* BPSe2S2 in P1: r2SCAN+rVV10 volume per atom 20.6 Å³/atom
* F4 Ga1 Tl1 in #15: r2SCAN+rVV10 net spin moment 0.00 μ_B/atom
* Co1 Ga5 Ti1 in #123, hydrogen interstitial defect (Hᵢ): r²SCAN H–host binding energy for a single guest atom -0.89 eV, ΔV on adding one H atom 3.6 Å³, difference in total cell magnetic moment (with minus without one interstitial H atom) 0.00 Bohr magnetons
* Ca1 Pd1 Si3 (112) surface in #107: r²SCAN surface energy γ 0.95 J/m²
* F6 Pb1 Sn1 Sr1 in #39: r2SCAN+rVV10 volume per atom 16.0 Å³/atom
* Pt/Ir(111), 150 °C: RPBE min. ΔE_ex with the 2nd layer 0.62 eV
* Lu2PoO2 in I4/mmm: r2SCAN+rVV10 density 10.64 g/cm^3, energy relative to competing phases -80 meV atom⁻¹, cohesive energy of the solid 6.56 eV per atom
* Bi1 La1 Zr1 in #139: GGA-PBEsol (remark: the magnetic order is undecided) net spin moment 0.09 μ_B/atom